First-principles data

Formula & Space group & Functional & Result \\
\hline
Ni5Mn2Ge & Pbam & r2SCAN & d_NN(Ni–Ge) 2.44 Å; d_NN(Mn–Ni) 2.47 Å \\
BaZrS3 & Pm-3m & r2SCAN+rVV10 & d_NN(Zr–S) 2.51 Å; d_NN(Ba–S) 3.54 Å \\
TlRbFr2Br6 & Fm-3m & r2SCAN+rVV10 & d_NN(Tl–Br) 2.73 Å; d_NN(Rb–Br) 3.16 Å; d_NN(Fr–Br) 4.17 Å \\
Sn3Mg & I4/mmm & r2SCAN & d_NN(Mg–Sn) 3.22 Å; Sn–Sn nearest-neighbor distance 3.22 Å \\
SnZn3Mg2 & P63/mmc & r2SCAN & Zn–Zn nearest-neighbor distance 2.48 Å; d_NN(Mg–Zn) 2.96 Å; d_NN(Zn–Sn) 3.04 Å \\
Sc5Te6 & C2/m & r2SCAN+rVV10 & d_NN(Sc–Te) 2.90 Å \\
BaPdAuBi2 & P21/m & r2SCAN+rVV10 & d_NN(Pd–Bi) 2.73 Å; d_NN(Au–Bi) 2.89 Å; d_NN(Ba–Au) 3.41 Å \\
Zn3Mg4Ca2 & C2/m & r2SCAN & Zn–Zn nearest-neighbor distance 2.55 Å; d_NN(Mg–Zn) 2.71 Å; Mg–Mg nearest-neighbor distance 2.76 Å; d_NN(Ca–Zn) 3.14 Å \\
HfGaCsCl6 & P-31c & r2SCAN+rVV10 & d_NN(Hf–Cl) 2.46 Å; d_NN(Ga–Cl) 2.95 Å; d_NN(Cs–Cl) 3.42 Å \\
InNi2S3 & P-3m1 & r2SCAN & d_NN(Ni–S) 2.23 Å; d_NN(In–S) 2.72 Å \\
V3CS3 & P21/m & r2SCAN & d_NN(V–C) 2.02 Å; d_NN(V–S) 2.28 Å \\
Ca11GaP9 & Iba2 & r2SCAN & P–P nearest-neighbor distance 2.25 Å; d_NN(Ga–P) 2.46 Å; d_NN(Ca–P) 2.74 Å \\
VFeNiRh & Pmmm & r2SCAN & d_NN(Fe–Ni) 2.57 Å; d_NN(V–Rh) 2.57 Å \\
Np2AgNa3Te6 & C2/m & r2SCAN+rVV10 & d_NN(Np–Te) 3.05 Å; d_NN(Ag–Te) 3.10 Å; d_NN(Na–Te) 3.18 Å \\
C11H15AgCl2N2O6S & P21 & r2SCAN+rVV10 & d_NN(C–Cl) 1.73 Å; d_NN(Ag–N) 2.18 Å \\
La4N2Te3 & C2/c & r2SCAN+rVV10 & d_NN(La–N) 2.36 Å; d_NN(La–Te) 3.22 Å \\
WLi6As4 & P63mc & r2SCAN & d_NN(W–As) 2.37 Å; d_NN(Li–As) 2.62 Å \\
Sn2Na6S7 & C2/c & r2SCAN & d_NN(Sn–S) 2.37 Å; d_NN(Na–S) 2.77 Å \\
Ta3Ca2KO10 & P4/mmm & r2SCAN & d_NN(Ta–O) 1.78 Å; d_NN(Ca–O) 2.49 Å; d_NN(K–O) 3.13 Å \\
Sn2AgPtBa & P4/nmm & r2SCAN & d_NN(Pt–Sn) 2.69 Å; d_NN(Ag–Sn) 2.85 Å; d_NN(Ba–Sn) 3.61 Å \\
C11H12N2S & P-1 & r2SCAN+rVV10 & d_NN(C–H) 1.08 Å; d_NN(C–N) 1.32 Å; d_NN(C–S) 1.74 Å \\
LiV3Co4Sb4 & I-42m & r2SCAN & d_NN(V–Co) 2.42 Å; d_NN(Co–Sb) 2.43 Å; d_NN(Li–Co) 2.65 Å \\
RuCo2Sc4 & R-3m & r2SCAN & d_NN(Sc–Co) 2.66 Å; d_NN(Sc–Ru) 2.69 Å \\
PdRhTi2 & I4/mmm & r2SCAN & d_NN(Ti–Pd) 2.73 Å; d_NN(Ti–Rh) 2.73 Å \\
HfCdTlF7 & Cmcm & r2SCAN & d_NN(Hf–F) 2.01 Å; d_NN(Cd–F) 2.23 Å; d_NN(Tl–F) 2.96 Å \\
Rh2Ni7Y3 & R-3m & r2SCAN & Ni–Ni nearest-neighbor distance 2.49 Å; d_NN(Ni–Rh) 2.52 Å; d_NN(Y–Ni) 2.83 Å; d_NN(Y–Rh) 2.88 Å \\
Zr5Si2Sb & I4/mcm & r2SCAN & Si–Si nearest-neighbor distance 2.56 Å; d_NN(Zr–Si) 2.74 Å; d_NN(Zr–Sb) 2.99 Å \\
IrRh2Ni & I4/mmm & r2SCAN & d_NN(Ni–Ir) 2.64 Å; Rh–Rh nearest-neighbor distance 2.64 Å \\
ScAgCaTe3 & Cmcm & r2SCAN+rVV10 & d_NN(Ag–Te) 2.72 Å; d_NN(Sc–Te) 2.97 Å; d_NN(Ca–Te) 3.21 Å \\
Hf3Au5 & P4/mmm & r2SCAN & d_NN(Hf–Au) 2.88 Å \\
Ni2ZnGa2 & P-3m1 & r2SCAN & d_NN(Ni–Ga) 2.41 Å; d_NN(Ni–Zn) 2.42 Å \\
Cu3Ni2Ba & Cmcm & r2SCAN & d_NN(Ni–Cu) 2.42 Å; d_NN(Ba–Cu) 3.08 Å \\